Computed values

Within r²SCAN, a sheet of AsSbSe2Te (two layers, parallel, Se over Se) (remark: doubtful) is found to have a valence band maximum below the vacuum level of 5.50 eV.